Computed values

According to PBEsol+SOC, monoclinic C₁₄H₂₄N₂NiO₁₅P₄ (space group C2/c, #15) (at p = 1.5 GPa) has a largest on-site spin moment of 1.549 μB and a highest atom-resolved orbital moment mL in absolute value of 0.120 μB. At the DFT-PBEsol level, trirutile Ta₂VO₆ (remark: not the ground state) shows a largest on-site spin moment of 2.162 μB. At the DFT-HSE06 level, tetragonal CrAlF₆ (space group P4/mmm, #123) (uud state) shows a largest on-site spin moment of 2.377 μB and an E − E(FM start) of -16.95 meV per Cr atom. According to DFT-HSE06, trigonal LaMnSbO₆ (space group P312, #149) (biaxial ε∥ = -1%, (0001) plane) has a largest on-site spin moment of 2.750 μB. According to HSE03, monoclinic C₂CuN₂Se₂ (space group C2/m, #12) (at p = 1 GPa) (remark: doubtful) has a largest on-site spin moment of 0.372 μB. According to DFT-r2SCAN, monoclinic Sr₂FeNbO₆ (space group C2/m, #12) (+2.4% strain applied along the [010] axis) (remark: not the ground state) has a largest on-site spin moment of 4.057 μB, a strain energy per atom of 5.224 meV atom⁻¹ and a uniaxial stress (tension positive) of 5.533 GPa. At the DFT-PBEsol level, tetragonal SrMnSn (space group P4/nmm, #129) (at p = 1 GPa) shows a largest on-site spin moment of 3.583 μB. At the LDA+SOC level, hexagonal TiMnAs (space group P6̄2m, #189) (↑↑ spin arrangement) shows a largest on-site spin moment of 0.390 μB and a highest atom-resolved orbital moment mL in absolute value of 0.002 μB. When KMnCl3 (α, Pnma) at ambient pressure is measured, the ordered moment is 4.6 μB (for Mn). According to PBEsol+U, KMnCl3 (space group Pm-3m) (at 4 GPa) has a largest on-site spin moment of 4.455 μB. According to DFT (LDA), orthorhombic Ag₂FeSnS₄ (space group Fmm2, #42) has a largest on-site spin moment of 2.884 μB. According to DFT-HSE06, monoclinic Fe₂Cr₃O₁₂ (space group P2₁/c, #14) (in the Fe₂Se₃O₁₂ lattice) has a largest on-site spin moment of 4.147 μB. According to DFT-HSE06, orthorhombic MgFe₂O₃ (space group Immm, #71) (in the MgCu₂O₃ lattice) has a largest on-site spin moment of 3.672 μB.